DFT results

HSE06 on r²SCAN geometries predicts that an In atom (neighbours O at 2.06, 2.08, 2.12, 2.22, 2.41 and 2.44 Å; nearest metal Zn at 2.99 Å; 5.47 Å from the defect) at an O vacancy holding one H (charge 0; as H on metal; the missing O was bonded to 1 In, 1 Ga and 1 Zn; nearest metals Ga at 1.3 Å, Zn at 2.2 Å, In at 2.3 Å, In at 3.1 Å and Ga at 3.5 Å) in amorphous InGaZnO4 (cooled at 270 K/ps) (remark: a learned potential made the glass; it may ionize in a larger cell; this form is never the stable one in HSE06) has a s contribution to the local spin moment in the PAW sphere of 0.002 electrons, a p spin population ρ_p inside the atom's PAW sphere of 0.000 electrons and a d component of the site-projected spin magnetisation (PAW sphere) of 0.000 electrons.